Computed values

CdHgO2 (P63/mmc) | r2SCAN+D3(BJ)-ATM | computed bandgap energy 0.91 eV
trigonal ordered Sc0.5In0.25Ga0.25N (P3m1), -0.8% strain applied along the [0001] axis | GGA-PBEsol | volume per atom 13.7 A^3/atom